Computed values

1. NbHfSe4 (R-3m, rhombohedral), at 6 GPa: DFT (PBEsol) volume 19 Å³ per atom
2. GaAl3Sb4 (P-4m2), at 4 GPa: DFT (LDA) hole mass (harmonic mean over directions) 0.168 m_e